rSCAN gives substitutional bromine on the oxygen site in rock salt cadmium monoxide (1 in 16) an electronic density of states near the Fermi level (within about 0.4 eV) of 0.038 states/eV per atom.

DFT-HSE06 gives W$_{2}$FeB$_{2}$ (P4/mbm, No. 127) an electronic density of states near the Fermi level (within about 0.4 eV) of 0.322 states/eV per atom, a degree of spin polarisation around E$_{F}$ of 16.18 % and a largest local spin magnetic moment μ$_{spin}$ of 2.620 μB.

r2SCAN+rVV10 predicts that a neutral manganese-on-cobalt antisite in MnCoB$_{2}$ (Pmc2$_{1}$, No. 26) (32-atom cell) has an electronic density of states near the Fermi level (within about 0.4 eV) of 0.444 states/eV per atom, a degree of spin polarisation around E$_{F}$ of -39.01 %, a net magnetic moment of the simulation cell (spin only) of 20.56 μB and a largest local spin magnetic moment μ$_{spin}$ of 2.345 μB.

HISS predicts that a neutral nickel monovacancy (site 2 of 3) in PtNi$_{5}$Al$_{6}$ (Cmmm, No. 65) (36-atom cell) has an electronic density of states near the Fermi level (within about 0.4 eV) of 0.276 states/eV per atom.

optB86b-vdW predicts that TaRhCu4 (F-43m) has an electronic density of states near the Fermi level (within about 0.4 eV) of 0.412 states/eV per atom.

DFT-r2SCAN gives CaCu$_{2}$Si (P6$_{3}$/mmc, No. 194) (remark: doubtful) an electronic density of states near the Fermi level (within about 0.4 eV) of 0.310 states/eV per atom.

r2SCAN+SOC gives a neutral silicon monovacancy (next to 3 Ge and 1 Si) in Sn$_{5}$Ge$_{4}$Si$_{3}$ (Cm, No. 8) (36-atom cell) an electronic density of states near the Fermi level (within about 0.4 eV) of 0.155 states/eV per atom.

WC predicts that substitutional tellurium on the bismuth site in CuZnBi (F$\bar{4}$3m, No. 216) (25% Te) (remark: doubtful) has an electronic density of states near the Fermi level (within about 0.4 eV) of 0.294 states/eV per atom.